TiPBr (No. 156), -1.5% biaxial strain parallel to (0001), zero out-of-plane strain
functional: PBE+D3(BJ)
remark: without LO-TO splitting
top zone-centre optical mode: 400 cm-1

HgZn$_2$S$_2$Se (No. 44)
functional: PBEsol
conduction-band effective mass: 0.08 m0

Be$_2$SnSiN$_4$ (No. 40)
functional: vdW-DF
remark: doubtful: it includes the strain energy of another functional's geometry
energy relative to the I-4 ordering: 71.22 meV atom⁻¹

Ga2AlAsSb2 (P3m1), +1.5% biaxial strain in the (0001) plane, other dimensions held
functional: WC
elastic strain energy: 5.050 meV atom⁻¹
average in-plane normal stress (+ tensile, − compressive): 1.946 GPa

VSeTe (P3m1), on the lattice of MoSeTe
functional: PBE+D3(BJ)
net magnetization: 0.30 Bohr magnetons per atom

HfZr$_5$N$_6$ (No. 10)
functional: optB86b-vdW
density of states within about 0.4 eV of the Fermi energy: 0.317 states/eV per atom

Mo
functional: PBEsol
density of states within about 0.2 eV of the Fermi energy: 0.621 states/eV per atom
average electron speed at the Fermi level: 8.055 10⁵ m/s
G$_{Hill}$: 129.3 GPa
modulus of elasticity (Hill average): 336.5 GPa
C$_{11}$: 501.1 GPa
C$_{12}$: 172.7 GPa
experiment: shear modulus = 125.6 GPa (bcc, polycrystal, 298 K), Young's modulus = 317 GPa (bcc, 293 K), C11 = 463.7 GPa (bcc, 298 K), C12 = 179 GPa (single crystal)

YScHf$_2$O$_7$ (No. 5)
functional: MACE-MPA-0+D3(BJ) (machine-learned potential)
remark: without LO-TO splitting
top zone-centre optical mode: 816 cm-1